Calculated properties

DFT-LDA gives CuCd2GaS4 in I-4 a lowest optical phonon at the zone centre (negative if imaginary) of 60.93 cm⁻¹.

DFT (PBEsol) predicts that CsGeAs in P3m1, No. 156 has a lowest optical phonon at the zone centre (negative if imaginary) of 66.54 cm⁻¹.

hybrid DFT (HSE06) predicts that Hf<sub>2</sub>ZrGa<sub>3</sub> in Cmmm, No. 65 ((001) in-plane biaxial strain of +2.25%) has a lowest optical phonon at the zone centre (negative if imaginary) of 104.6 cm⁻¹.

MACE-MPA-0+D3(BJ) (machine-learned potential) predicts that CsCuSe in Cmcm, No. 63 (uniaxial [100] strain of +2.4%) has a lowest optical phonon at the zone centre (negative if imaginary) of 17.61 cm⁻¹.

DFT (PBEsol) gives YZn in Cmcm, No. 63 a lowest optical phonon at the zone centre (negative if imaginary) of 104.6 cm⁻¹.

MACE-MPA-0 (machine-learned potential) predicts that LuScNb<sub>2</sub>O<sub>8</sub> in Cm, No. 8 has a lowest optical phonon at the zone centre (negative if imaginary) of 72.89 cm⁻¹.

DFT (PBEsol) gives PdIn<sub>2</sub> in Fm-3m, No. 225 a lowest optical phonon at the zone centre (negative if imaginary) of 130.9 cm⁻¹.

DFT (PBEsol) predicts that Ir<sub>5</sub>Al<sub>4</sub>Ge in P4/mmm, No. 123 has a lowest optical phonon at the zone centre (negative if imaginary) of 33.68 cm⁻¹.

MACE-MPA-0 (machine-learned potential) gives MgAl2TiO6 in R3 (-3.6% uniaxial strain along [0001]) a lowest optical phonon at the zone centre (negative if imaginary) of 237.3 cm⁻¹.

DFT (PBEsol) gives YAu<sub>5</sub> in P4/mmm, No. 123 a lowest optical phonon at the zone centre (negative if imaginary) of 52.63 cm⁻¹, a resistivity from phonons at 300 K (in the basal plane) of 11.62 μΩ cm, a resistivity from phonons at 300 K (along c) of 15.61 μΩ cm, an electron-phonon coupling constant λ of 0.365 and an electrons' mean free path at 300 K of 12.29 nm.

DFT (r2SCAN) gives RbInSbH in P3m1 a lowest optical phonon at the zone centre (negative if imaginary) of 64.89 cm⁻¹.

MEAM (force field) gives L12 Ni3Co in Pm-3m (+1.6% biaxial strain in the (001) plane) a lowest optical phonon at the zone centre (negative if imaginary) of 205.6 cm⁻¹.

DFT (PBEsol) gives Y<sub>4</sub>CuZn in P4/mmm, No. 123 a lowest optical phonon at the zone centre (negative if imaginary) of 63.11 cm⁻¹.

MACE-MPA-0 (machine-learned potential) predicts that Ti6WO12 in R-3 has a lowest optical phonon at the zone centre (negative if imaginary) of 97.82 cm⁻¹.

hybrid DFT (HSE06) gives Ca<sub>2</sub>AuBi in Fm-3m, No. 225 ((001) in-plane biaxial strain of -1.5%) a lowest optical phonon at the zone centre (negative if imaginary) of 37.70 cm⁻¹.

DFT (PBEsol) gives TiTaCu in P4/nmm, No. 129 a lowest optical phonon at the zone centre (negative if imaginary) of 100.7 cm⁻¹, a resistivity from phonons at 300 K (in the basal plane) of 17.99 μΩ cm, a resistivity from phonons at 300 K (along c) of 53.23 μΩ cm, an electron-phonon coupling constant λ of 0.582 and an electrons' mean free path at 300 K of 3.581 nm.

DFT (r2SCAN) gives Au<sub>4</sub>Ag<sub>3</sub> in I4/mmm, No. 139 a lowest optical phonon at the zone centre (negative if imaginary) of 35.85 cm⁻¹.

PET-OMAD-S (machine-learned potential) gives ordered In<sub>0.6</sub>Ga<sub>0.4</sub>Sb in R3m, No. 160 a lowest optical phonon at the zone centre (negative if imaginary) of 27.74 cm⁻¹.

optB88-vdW gives PbO in P6<sub>3</sub>/mmc, No. 194 (remark: doubtful: the result may have an error that comes from the set-up or the analysis) a lowest optical phonon at the zone centre (negative if imaginary) of -235.1 cm⁻¹.

DFT (r2SCAN) gives HgF<sub>2</sub> in Pnma, No. 62 (uniaxial [100] strain of +3%) a lowest optical phonon at the zone centre (negative if imaginary) of 38.05 cm⁻¹.

DFT (PBEsol) gives MoAlN<sub>2</sub> in I4<sub>1</sub>/amd, No. 141 a lowest optical phonon at the zone centre (negative if imaginary) of -125.0 cm⁻¹.

DFT (r2SCAN) predicts that Al<sub>3</sub>AsSb<sub>2</sub> in P3m1, No. 156 ((0001) in-plane biaxial strain of -1.6%) has a lowest optical phonon at the zone centre (negative if imaginary) of 49.73 cm⁻¹, a mean lattice thermal conductivity at 300 K of 40.36 W/(m K), a lattice thermal conductivity across the c axis at 300 K of 42.61 W/(m K), a lattice thermal conductivity along the c axis at 300 K of 35.87 W/(m K) and a mean lattice thermal conductivity at 300 K with a single isotope of each element of 41.28 W/(m K).

SevenNet-0 (machine-learned potential) predicts that Hf2MoSi6 in C222 has a lowest optical phonon at the zone centre (negative if imaginary) of 72.83 cm⁻¹.

rigid-ion Morse (force field) gives BaCaSnO4 in Cmcm a lowest optical phonon at the zone centre (negative if imaginary) of -138.2 cm⁻¹.

vdW-DF predicts that Al<sub>2</sub>S<sub>3</sub> in C2/m, No. 12 ((001) in-plane biaxial strain of -3%) has a lowest optical phonon at the zone centre (negative if imaginary) of 42.59 cm⁻¹.

DFT (PBEsol) gives fergusonite LuNbO<sub>4</sub> ((001) in-plane biaxial strain of -1%) a lowest optical phonon at the zone centre (negative if imaginary) of 113.5 cm⁻¹.

DFT (PBEsol) gives LaIr<sub>2</sub>Al<sub>3</sub> in P6/mmm, No. 191 a lowest optical phonon at the zone centre (negative if imaginary) of 79.07 cm⁻¹, a resistivity from phonons at 300 K (in the basal plane) of 46.08 μΩ cm, a resistivity from phonons at 300 K (along c) of 8.323 μΩ cm, an electron-phonon coupling constant λ of 0.442 and an electrons' mean free path at 300 K of 9.505 nm.

DFT (PBEsol) predicts that PdInSn in P6<sub>3</sub>mc, No. 186 has a lowest optical phonon at the zone centre (negative if imaginary) of 52.44 cm⁻¹, a resistivity from phonons at 300 K (in the basal plane) of 11.99 μΩ cm, a resistivity from phonons at 300 K (along c) of 20.04 μΩ cm, an electron-phonon coupling constant λ of 0.490 and an electrons' mean free path at 300 K of 8.749 nm.

PET-MAD-S 1.6 (machine-learned potential) predicts that Pb3SeTe2 in Immm (on the lattice of Ba3SeTe2) has a lowest optical phonon at the zone centre (negative if imaginary) of -82.12 cm⁻¹.

hybrid DFT (HSE06) predicts that Sr<sub>2</sub>RuGa in R3m, No. 160 ((0001) in-plane biaxial strain of +1.5%) has a lowest optical phonon at the zone centre (negative if imaginary) of 70.94 cm⁻¹.

MACE-MPA-0 (machine-learned potential) gives SrLaIr<sub>4</sub>Ge<sub>4</sub> in Cmmm, No. 65 a lowest optical phonon at the zone centre (negative if imaginary) of 63.56 cm⁻¹.

MACE-MPA-0 (machine-learned potential) gives SnPbGe<sub>2</sub> in Pmc2<sub>1</sub>, No. 26 a lowest optical phonon at the zone centre (negative if imaginary) of 29.67 cm⁻¹.